formula  space group  system  method  remark  result
Co-for-Ru substitution at the CSL interface of RuAl(110) and WC-type TaN(0001) (Ta-terminated)  -  areal solute density 1/1.51 nm⁻², commensurate 6:10 surface cells, θ = 24.7°, ε(TaN) = 1.6%, -0.5%  r²SCAN  this method missed its lab check; an idealized interface, with no sites tried inside the TaN; its electronic state is unsure; the host has moments that may be an artifact; the conductor would break within itself first  Rice-Wang change in the work of separation per solute atom (negative if embrittling) (solute on the RuAl fracture surface) -0.27 eV; change in the work of separation per area (solute on the RuAl fracture surface) -0.03 J/m²
amorphous oxide of In and Ga in the atomic ratio 1:2  -  In atom (bonded to 5 O at 2.06 to 2.29 Å), undefected host, quenched structure no. 5  HSE06 on r2SCAN geometries  such values missed their lab check, which had only other elements; a learned potential made the glass  quadrupole coupling C_Q of ¹¹⁵In -268 MHz
substrate-free GeO2 film (tetragonal rutile, P42/mnm) with (101) orientation and 6 layers of cations  -  2×1 supercell, 2 HF adsorbed on each surface per 46 Å² cell  one-shot HSE06 on r2SCAN+rVV10 orbitals and geometries  not checked against measurements  surface energy (mean of both faces, relative to the crystal and free HF at 0 K) 0.43 J/m2; energy relative to the bulk rutile (P42/mnm) phase and free HF at 0 K 103.7 meV per cation; energy change from the bare film (per HF taken up, negative if favorable) -1.694 eV
hydroxylated bixbyite In2O3(111), with 3.4 bridging OH per nm²  -  Ga atom (in C4H10Ga; bonded to 2 C, and to 2 O of the surface) of the adsorbed product of the step O-H* + GaEt3 → O-GaEt2* + C2H6, coverage 0.56 per nm²  r2SCAN+rVV10  the product may have lower forms  shortest bond length Ga-C 1.97 Å; longest bond length Ga-C 1.98 Å; shortest bond length Ga-O (to the surface) 1.93 Å; longest bond length Ga-O (to the surface) 1.97 Å; height above the adsorbate-free surface's top heavy atom 1.4 Å
(101)-oriented alpha-cristobalite SiO2 with a silanol number of 4.9 OH/nm2 (all single silanols)  -  reaction Y-O-H* + SiH3(NiPr2) → Y-O-SiH3* + HNiPr2 (next cycle's ligand exchange; following O-H* + YCp3 → O-Y(C5H5)2* + CpH and then O-Y(C5H5)2* + H2O → O-Y(C5H5)(OH)* + CpH and then O-Y(C5H5)(OH)* + H2O → O-Y(OH)2* + CpH; the grafted Y is bonded to three O and one OH of the surface), 1.63 nm² surface cell  r2SCAN+rVV10  a surface group had already gained or lost an atom, unlike in the equation; the reference surface relaxed to a lower form; the starting fragment isn't quite the equation's  highest occupied level of the slab (before the step, relative to vacuum) -6.81 eV; lowest unoccupied level of the slab (before the step, relative to vacuum) -1.25 eV; change in the cell's outward dipole (at the transition state, from the surface before the step) 0.05 e Å
trimolybdenum silicide  Pm-3n, #223  cobalt diffusing by the vacancy mechanism, substitutional on the Mo site, paired with V_Mo  RPBE on r2SCAN geometries  -  magnetic moment of Co (at the transition state) 0 μB
bare tetragonal SrTiO3(001), SrO-ended  -  ordered monolayer of the amine C18H39N (R-NH2 → RNH2*, R = octadecyl)  r2SCAN+rVV10 on rev-vdW-DF2 geometries  this kind of calculation missed its lab check  packing density with the lowest energy per molecule (out of 3.3 and 4.95) 4.95 molecules/nm²
TiN(111), with a full layer of NH in the places of the next N  -  reaction N-Ti(NEtMe)3* + NH3 → N-Ti(NH2)(NEtMe)2* + HNEtMe (co-reactant's ligand exchange; following N-H* + Ti(NEtMe)4 → N-Ti(NEtMe)3* + HNEtMe; the grafted Ti is bonded to one N of the surface), surface cell area 0.93 nm²  transition-state theory on RPBE//r2SCAN+rVV10  r2SCAN+rVV10 missed its lab check on barriers; a lower path may exist  log10 of the rate of crossing the barrier in s⁻¹ (from the gas at 1 Torr, per free site, 100 °C) -30.1; log10 of the rate of crossing the barrier in s⁻¹ (from the gas at 1 Torr, per free site, 200 °C) -23.3; log10 of the rate of crossing the barrier in s⁻¹ (from the gas at 1 Torr, per free site, 300 °C) -18.9; log10 of the rate of crossing the barrier in s⁻¹ (from the gas at 1 Torr, per free site, 400 °C) -15.8